Calculated properties

Task: estimate the r²SCAN+rVV10 result for the reaction SiF4(g) → SiF3* + F* (dissociative adsorption) at the two atoms of one dimer (bare Ge and bare Ge) on H/Ge(001)-(2×1), H-covered everywhere but the reaction site (2.56 nm² surface cell).
Answer: TS distance between the Si and Ge atoms that become bonded 2.58 Å, TS distance between the F and Ge atoms that become bonded 2.12 Å, transition-state interatomic distance of the Si–F bond broken in the reaction 1.76 Å and lower bound on the imaginary vibrational wavenumber of the transition state 98 cm⁻¹